Calculated properties

Task: estimate the r²SCAN result for La2ScMg5 (space group I4/mmm).
Answer: bulk elastic modulus 38 GPa

Q: What does r²SCAN give for Cu2CdSiSe4 (space group No. 121)?
A: The bulk elastic modulus is 67 GPa.

Task: estimate the r²SCAN result for Cu2ZnSnSe3S (space group Cm).
Answer: bulk elastic modulus 67 GPa

Q: What does r2SCAN+U give for MnIn3O6 (space group No. 148)?
A: The bulk elastic modulus is 166 GPa.

Task: estimate the r²SCAN result for SrNiAl2 (space group No. 63).
Answer: bulk elastic modulus 60 GPa

Task: estimate the r²SCAN result for Hf3VIn2C2 (space group No. 156).
Answer: bulk elastic modulus 131 GPa

Task: estimate the r²SCAN result for Zr4C2O (space group No. 12).
Answer: bulk elastic modulus 175 GPa

Task: estimate the r2SCAN+U result for CaMnF6 (space group Fm-3m).
Answer: bulk elastic modulus 64 GPa

Task: estimate the r²SCAN result for CaAu2Zn6 (space group No. 123).
Answer: bulk elastic modulus 84 GPa

Q: What does r²SCAN give for HfZrB4 (space group Pmmm)?
A: The bulk elastic modulus is 250 GPa.

Task: estimate the r²SCAN result for Y6Mg5Ga (space group No. 65).
Answer: bulk elastic modulus 47 GPa

Task: estimate the r²SCAN result for Y2Pt2In (space group P4/mbm).
Answer: bulk elastic modulus 107 GPa

Task: estimate the r²SCAN result for Hf6CoSn2 (space group No. 189).
Answer: bulk elastic modulus 129 GPa

Task: estimate the r²SCAN result for MnCuP (space group No. 62).
Answer: bulk elastic modulus 101 GPa

Q: What does r²SCAN give for Mg3PdAg2 (space group No. 123)?
A: The bulk elastic modulus is 79 GPa.

Q: What does r²SCAN give for Ca3Au7Ge4 (space group No. 44)?
A: The bulk elastic modulus is 89 GPa.

Task: estimate the r2SCAN+U result for CrVO3 (space group No. 161).
Answer: bulk elastic modulus 229 GPa

Q: What does r²SCAN give for Ba2ZnGa4Al3 (space group No. 115)?
A: The bulk elastic modulus is 54 GPa.

Q: What does r²SCAN give for Pr2ThS5 (space group Pnma)?
A: The bulk elastic modulus is 75 GPa.

Q: What does r²SCAN give for NbNi2Si2 (space group No. 139)?
A: The bulk elastic modulus is 209 GPa.

Q: What does r²SCAN give for CsReO2Cl4 (space group No. 14)?
A: The bulk elastic modulus is 9 GPa.

Q: What does r²SCAN give for CaMgAgGe2 (space group No. 119)?
A: The bulk elastic modulus is 63 GPa.

Q: What does r²SCAN give for BaPd2Zn5 (space group No. 71)?
A: The bulk elastic modulus is 48 GPa.

Q: What does r²SCAN give for LaBi2TaO7 (space group No. 74)?
A: The bulk elastic modulus is 146 GPa.